Crystal; Case; Theory; Remark; Reaction energy from total electronic energies [eV]; Reaction free energy ΔG(T = 200 °C, pi = 1 bar for each gas) [eV]; Reaction free energy ΔG(T = 300 °C, pi = 1 bar for each gas) [eV]; Reaction free energy ΔG(T = 400 °C, pi = 1 bar for each gas) [eV]
the reaction 2 MoOCl3(g) + 4 HI(g) → Mo(s) + MoO2Cl2(g) + 2 I2(g) + 4 HCl(g); -; RPBE//rev-vdW-DF2; this method missed its lab check, putting depositions too far uphill; 0.69; 0.58; 0.53; 0.49
reaction NiCp(NO)(g) + 2 SiH4(g) → NiSi2(s) + CpH(g) + 7/2 H2(g) + NO(g); -; RPBE//rev-vdW-DF2; this method missed its lab check, putting depositions too far uphill; 0.04; -1.44; -1.73; -2.02
reaction Ru(acac)2(CO)2(g) + 2 Al(CH3)3(g) → Ru(s) + 2 Al(acac)(CH3)2(g) + 3/4 Hacac(g) + 1/4 CO2(g); Hacac: acetylacetone (enol), acac: acetylacetonate; r2SCAN+rVV10//rev-vdW-DF2; this method missed its lab check, putting depositions too far uphill; -4.72; -4.25; -4.18; -4.11
reaction TaCp(CO)4(g) + 3 AlH3(N(CH3)3)(g) → Al3Ta(s) + CpH(g) + 3 N(CH3)3(g) + 4 CO(g) + 4 H2(g); -; r2SCAN+rVV10//rev-vdW-DF2; this method missed its lab check, putting depositions too far uphill; 2.86; -2.43; -3.46; -4.48
reaction MoH2Cp2(g) + 5 SiH2Cl2(g) → MoSi2(s) + 3 SiCl2(g) + 5 C2H2(g) + 4 H2(g) + 4 HCl(g); -; r2SCAN+rVV10//rev-vdW-DF2; this method missed its lab check, putting depositions too far uphill; 18.11; 10.33; 8.88; 7.42
reaction Rh(s) + RhF6(g) → 2 RhF3(s); -; rev-vdW-DF2; this method missed its lab check, putting depositions too far uphill; -3.86; -2.72; -2.49; -2.27
reaction RhF6(g) + 3/2 SiH4(g) → Rh(s) + 3/2 SiF4(g) + 3 H2(g), per Rh atom deposited; -; optB88-vdW//rev-vdW-DF2; this method missed its lab check, putting depositions too far uphill; -14.98; -16.04; -16.25; -16.46
reaction Ir(CH2CHCH2)3(g) + 51/2 H2O2(g) → Ir(s) + 9 CO2(g) + 33 H2O(g); -; r2SCAN+rVV10//rev-vdW-DF2; this method missed its lab check, putting depositions too far uphill; -83.48; -93.96; -96.04; -98.06
reaction Ni(tmeda)Cl2(g) + [Al(N(CH3)2)3]2(g) → Ni(s) + 2 Al(N(CH3)2)2Cl(g) + tmeda(g) + 2 CH3NCH2(g) + H2(g); tmeda: tetramethylethylenediamine; optB88-vdW//rev-vdW-DF2; this method missed its lab check, putting depositions too far uphill; 3.43; -0.51; -1.22; -1.93
reaction NbI5(gas) + 13/4 SiH3N(CH3)2(gas) ⟶ NbSi2(solid) + 5/4 SiI4(gas) + 13/4 CH3NCH2(gas) + 13/2 H2(gas); -; rev-vdW-DF2; this method missed its lab check, putting depositions too far uphill; 2.75; -1.83; -2.63; -3.43
reaction Ti(C6H6)2(g) + 1/2 [AlCl3]2(g) + 3/2 H2(g) → TiAl(s) + 2 C6H6(g) + 3 HCl(g); -; RPBE//rev-vdW-DF2; this method missed its lab check, putting depositions too far uphill; 2.10; 0.73; 0.44; 0.16
reaction WO2Cl2(g) + 5 SiH3N(CH3)2(g) → WSi2(s) + 5 CH3NCH2(g) + SiCl2(g) + 2 SiO(g) + 10 H2(g); -; r2SCAN+rVV10//rev-vdW-DF2; this method missed its lab check, putting depositions too far uphill; 10.98; 2.48; 0.97; -0.54
reaction TiCl4(g) + 13 AlH(CH3)2(g) → Al3Ti(s) + 6 Al(CH3)3(g) + 4 Al(CH3)2Cl(g) + 13/2 H2(g); -; r2SCAN+rVV10//rev-vdW-DF2; this method missed its lab check, putting depositions too far uphill; -8.19; -8.17; -8.23; -8.29
the reaction Ti(N(CH3)2)4(g) + 2/3 Si3H8(g) → TiSi2(s) + 4 CH3NCH2(g) + 14/3 H2(g); -; r2SCAN+rVV10//rev-vdW-DF2; this method missed its lab check, putting depositions too far uphill; 5.12; 0.10; -0.78; -1.67
reaction Mo(s) + MoBr4(g) → 2 MoBr2(s); -; r2SCAN+rVV10//rev-vdW-DF2; this method missed its lab check, putting depositions too far uphill; -2.61; -1.39; -1.16; -0.92